DFT results

| crystal | symmetry | case | functional | remark | result |
|---|---|---|---|---|---|
| electron-impact fragmentation of CrO2(OH) gas into the positive ion CrO2⁺ and the negative ion OH⁻ | - | - | ωB97M-V//ωB97X-D3(BJ) | not checked against measurements; the double hybrid and the other functionals disagree | 0 K thermochemical limit for the reaction 12.01 eV |
| aqueous cleavage of the Sn-O bond of Sn(OH)3-OGa(OH)2(H2O) (a cluster model of an oxide of In, Ga, Zn or Sn, such as IGZO or ITO) by HF | - | 3 further explicit waters, etchant at 1 mol/L, a path on which the metal first binds the new group | LC-ωPBE-D3(BJ)/SMD//B3LYP-D4 | this method missed its lab check; includes the metal's uptake of water; the metal may hold too few waters; forms with a further bridge, which can be much lower, were left out | ΔG(separated reactants → reactant complex) at 25 °C -61.2 kJ/mol; Gibbs free energy change at 25 °C from the separated reactants to transition state 1 (Sn-F bond-forming step) -20.0 kJ/mol; ΔG(separated reactants → intermediate) at 25 °C, with the bond still intact and a new ligand other than water on the metal -91.1 kJ/mol; ΔG(isolated reactants → transition state 2) for cleavage of the Sn–O bond at 25 °C -35.5 kJ/mol; free energy of the product complex with respect to the isolated reactants at 25 °C -79.1 kJ/mol |
| the gas-phase dissociation SiHMeCl2⁻ → SiHCl2 + CH3⁻ | - | - | ωB97M-V//ωB97X-D3(BJ) | not checked against measurements; the ion is at best metastable | dissociation energy D_0 3.96 eV |
| the gas-phase reaction SnCl3(OSiH3) → SnCl3 + OSiH3 | - | - | PBE0-D3(BJ) | not checked against measurements | bond dissociation enthalpy (BDE) at 298 K 350.7 kJ/mol; entropy of reaction at 298 K and 1 bar 161 J/(mol K) |
| CH3NH adsorbed on Si-terminated Mo5Si3(110) | - | - | rev-vdW-DF2 | - | shortest N–Mo bond length between adsorbate and surface 2.15 Å; intramolecular C–H bond length of the adsorbed species 1.10 Å; intramolecular C–N bond length of the adsorbed species 1.47 Å; intramolecular N–H bond length of the adsorbed species 1.02 Å |
| one Ar atom on free-standing monolayer h-BN with a triangular nine-atom hole (six B and three N) whose 9 rim atoms each carry one H | - | - | rev-vdW-DF2 on r²SCAN+rVV10 geometries | r2SCAN+rVV10 missed its lab check on the few such cases measured; partly strain, at r2SCAN+rVV10's lattice constant | energy of the penetration transition state with respect to the free gas 0.079 eV; ΔE‡ for passage through the sheet from the physisorption well 0.197 eV |
| β-Si3N4(0001) surface terminated with 6.0 Si-H and 6.0 NH groups per nm² | - | aniline adsorbed, 1.50 nm² cell | rev-vdW-DF2//r²SCAN+rVV10 | not checked against measurements | molecular E_ads, negative for exothermic adsorption -0.60 eV |
| H3O⁺-promoted acid hydrolysis of the Si–N bond at the Si(OH)2-NH unit of the silicon nitride model ring Si(OH)2NH(SiH2NH) in water | - | 3 further explicit waters, etchant at 1 mol/L, associative path | ωB97M-V/SMD//B3LYP-D4 | this method missed its lab check; ωB97M-V's Si-N barriers are far below those from measured etch rates | gas-phase electronic contribution to ΔG‡ at 25 °C -88.4 kJ/mol; continuum solvation term of the activation Gibbs energy ΔG‡ at 25 °C 30.3 kJ/mol; ZPE part of the Gibbs barrier (25 °C) 11.7 kJ/mol; thermal correction to ΔH‡ at 25 °C (ZPE not included) 0.0 kJ/mol; −TΔS contribution to ΔG‡ at 25 °C 52.0 kJ/mol |
| GaN | P6_3mc | wurtzite structure, in compression along [0001], other stresses relaxed | RPBE | - | compressive Cauchy stress at a compressive strain of 12% 30.3 GPa; compressive Cauchy stress at a compressive strain of 13.3% 30.3 GPa; compressive Cauchy stress at a compressive strain of 14% 30.0 GPa; compressive Cauchy stress at a compressive strain of 15% 29.7 GPa; compressive Cauchy stress at a compressive strain of 16% 26.8 GPa |
| cyclo[C(CH2CH3)(O)CHCCHCH](ads) → CH3CH2C(O)CHCCHCH(ads) on Ir(211) | - | - | rev-vdW-DF2 | not checked against measurements | ΔrE for separately adsorbed species -0.86 eV |
| lutetium-doped TiO2 anatase (2 Lu in place of titanium and 1 vacant oxygen site in 8 formula units) | - | lowest arrangement found, stress-free, space group P1 | r²SCAN+rVV10 | not checked against measurements; the anatase cell is probably only metastable; the anatase cell is partly reconstructed | min. lattice const. 3.528 Å; second-longest lattice constant 3.709 Å; longest lattice parameter 10.522 Å; volume per formula unit 34.28 Å³; maximum atomic displacement from ideal positions 1.59 Å |
| amorphous SiO2 with 4.1 OH per nm² | - | reaction O-SiH(NMe2)2* + H2O → O-SiH(NMe2)(OH)* + HNMe2 (co-reactant's ligand exchange; following O-H* + SiH(NMe2)3 → O-SiH(NMe2)2* + HNMe2; the grafted Si is bonded to one O of the surface), 1.45 nm² cell | RPBE//r²SCAN+rVV10 | r2SCAN+rVV10 missed its lab check on barriers; a higher saddle may lie on the way; one patch of a glass that a learned potential made | transition-state energy relative to the adsorbed state 0.33 eV; ΔETS with reactants at infinite separation as reference 0.23 eV; Ea,overall incl. desorption (largest energy increase from any state to a later one) 0.45 eV |
| binding of C6H4O2²⁻ to [Co(C6H4O2)(H2O)4] in water to give [Co(C6H4O2)2]²⁻ and 4 H2O | - | ligand, in any protonation state: catecholate | ωB97M-V/SMD//B3LYP-D4 with no outer waters | this method missed its lab check; the method's mean absolute error on like measurements is 8.1 log units | log10 of the stability constant at 25 °C 21.2; ΔG° of reaction at 25 °C -121.0 kJ/mol |
| TiO2 in the α-PbO2 structure with 1 Ti replaced by Mg and 1 oxygen vacancy in a cell of 12 formula units | - | lowest arrangement found, stress-free | LDA | the same calculation in r2SCAN+rVV10 missed its lab check; these methods wrongly put other TiO2 phases below rutile; the α-PbO2-type cell's phonons weren't tested | E − E_rutile -12.7 meV per formula unit |
| HfZrO4 | Pc | aluminum atom occupying a zirconium lattice site (AlZr), polar orthorhombic phase, Hf and Zr in alternate (001) planes, charge +1, spin 1, about C1 symmetry, nucleus: Hf with 7 O at 2.09 to 2.21 Å, 2.17 Å from the atom with the most spin | PBEsol on HSE06 geometries | a lower, rearranged state exists | local spin population from Voronoi analysis -0.011 electrons |
| dangling bond on an N atom bonded to two Si and one Al, near Si3N4/polar-Al0.25Ga0.75N interfaces | - | 1.1 Å into the amorphous Si3N4 from interface 1, the metal face, (0001), of Al0.25Ga0.75N against Si3N4 | HSE06 | one site in one model; the carrier is trapped on other atoms nearby | net magnetic moment (spin only) in charge state 0 1 Bohr magnetons; shortest interatomic distance from the N atom to a bonded neighbour, Si, charge state 0 1.734 Å; q_IAO(N), charge state 0 -1.04 e; Hirshfeld spin on the main spin-bearing atom, N, q = 0 0.54 Bohr magnetons |
| amorphous InGaZnO4 with a low mass density of 5.24 g cm⁻³ | - | In atom (neighbours O at 2.12, 2.25, 2.26 and 2.38 Å; nearest metal Zn at 2.96 Å; 2.42 Å from the defect) with the most spin in its sphere at an O vacancy holding one H (charge 0; as H on metal; the missing O was bonded to 2 In and 2 Zn; nearest metals In at 2.1 Å, Zn at 2.4 Å, In at 2.4 Å, Zn at 2.6 Å and Ga at 4.1 Å) | LAK on r²SCAN geometries | not checked against measurements; a learned potential made the glass; the isotropic part lacks core polarization; this form is never the stable one in HSE06 | isotropic ¹¹⁵In HFCC 5376 MHz; principal hyperfine parameter Aii of ¹¹⁵In (smallest in magnitude) 5291 MHz; principal hyperfine parameter Aii of ¹¹⁵In (second largest in magnitude) 5300 MHz; ¹¹⁵In hyperfine interaction along the principal axis of strongest coupling 5535 MHz |
| SiO2 film on a relaxed Si0.75Ge0.25(001) substrate | - | Si atom (bonded to 4 O at 1.61 to 1.63 Å; 5.7 Å into the amorphous SiO2 from the interface) in a stack | PBEsol ΔSCF on HSE06 geometries | atoms' shifts narrowly missed their lab check; one small model of the interface; the alloy is an ordered stand-in; the frozen core made Si's shifts 12% too large in test molecules; includes this model's interface dipole | Si 2p binding energy shift relative to the average inside the Si0.75Ge0.25 layer 4.11 eV; Si 2p BE shift due to initial-state effects, relative to the average BE inside the Si0.75Ge0.25 1.67 eV; electronic relaxation contribution to the Si 2p BE shift from the average over interior silicon atoms of the Si0.75Ge0.25 2.44 eV |
| uncovered (110) face of tungsten | - | surface W atom (bonded to 10 W, and to Hf of the adsorbate; level with the adsorbate-free surface's top heavy atom) beside the adsorbed product of the step HfCl4 → HfCl3* + Cl*, coverage 0.88 per nm² | r²SCAN+rVV10 | the product may have lower forms | length of the shortest tungsten–tungsten bond 2.67 Å; maximum bond distance r_max(W–W) 3.25 Å; distance from surface W to the bonded Hf atom of the adsorbate 2.76 Å |
| stack of orthorhombic Hf0.5Zr0.5O2 between W(001) electrodes with 6.0 more O per nm² | - | interface 2 | HSE06 | one small model of the interface; this method failed its lab check on electron barriers | hole barrier height from the Fermi level to the oxide VBM 3.46 eV |
| aqueous equilibrium [Sb(OH)3] + NO3⁻ + H2O + H⁺ ⇌ [Sb(NO3)(OH)2(H2O)2] | - | ligand, in any protonation state: nitrate | LC-ωPBE-D3(BJ)/SMD//B3LYP-D4 with no outer waters and a literature proton hydration energy | not checked against measurements, and ωB97M-V/SMD's mean absolute error on binding constants is 8.1 log units | log10(Keq) at T = 25 °C -5.6 |
| Al5W | P6_322 | Cl on the Al site, crystallographic Al site with multiplicity 2 and Wyckoff letter b | r²SCAN + defect scattering theory | not checked against measurements; only the initial slope, as a whole at.% may add far less | direction-averaged residual resistivity per atomic percent in the dilute limit 15.6 μΩ cm per at.%; dρ_0,a/dc (c → 0) 12.3 μΩ cm per at.%; c-axis residual resistivity per atomic percent in the dilute limit 22.2 μΩ cm per at.% |
| Pd5ZnP | P4/mmm | - | r²SCAN+SOC + Boltzmann transport | the same calculation in r2SCAN missed its lab check | electron mean free path λ along a at 295 K, from the ρλ product and the phonon-limited resistivity 13.3 nm; electron mean free path λ along c at 295 K, from the ρλ product and the phonon-limited resistivity 11.3 nm; current-weighted electron MFP along a at 295 K 14.4 nm; current-weighted electron mean free path along the c axis at 295 K 12.0 nm |
| diffusion of the Si self-interstitial along the coincidence interface of tetragonal MoSi2(110) with β-Si3N4(0001) | - | matched at 3:1 surface cells, rotated by 29.9°, Si3N4 strained by 3.1% and 2.8% | PBEsol | the same calculation in r2SCAN missed its lab check; an idealized interface | E_segr vs the same defect in bulk MoSi2 (<0 = bound) -6.12 eV |